Computed values

## wurtzite gallium nitride, (11-20) in-plane biaxial strain of +1.5%
HSE06@PBE results
theoretical energy gap: 2.91 eV
observed: unstrained GaN (P63mc): band gap = 3.39 eV (300 K)